Calculated properties

r²SCAN run on zinc-blende InSb in F-43m, +4.5% biaxial strain in the (111) plane finished: lowest zone-center optical phonon frequency (negative if imaginary) = 153.8 cm⁻¹, direction-averaged lattice contribution to the thermal conductivity at room temperature = 11.09 W/m-K, κ_lat ⊥ c at room temperature = 10.82 W/m-K, lattice contribution to the c-axis thermal conductivity at room temperature = 11.61 W/m-K, average κ_L at room temperature (isotopically pure) = 11.14 W/m-K; vs experiment: unstrained InSb (F-43m): thermal conductivity 0.166 W/(cm K) (300 K, lattice part); unstrained InSb (zincblende, F-43m): thermal conductivity 17 W/(m K) (298 K), thermal conductivity 18 W/(m K) (298 K)
MACE-MPA-0 (machine-learned potential) run on MgPb₄S₅ in R3̄m finished: E_f = -0.68 eV atom⁻¹
r²SCAN run on InGeSbTe3 in P3m1, on the lattice of InGeGaTe3 finished: DOS within ~0.2 eV of E_F = 0.165 states/eV per atom, polarization-averaged intraband plasma energy = 2.205 eV, in-plane Drude plasma frequency = 2.300 eV, bare c-axis plasma frequency ω_p,c = 2.000 eV, product of resistivity and electron mean free path, averaged over directions = 72.89 10⁻¹⁶ Ω m², in-plane ρλ product = 65.59 10⁻¹⁶ Ω m²
r2SCAN+SOC run on ZrNbGaC in P-6m2 finished: E_f = -0.75 eV atom⁻¹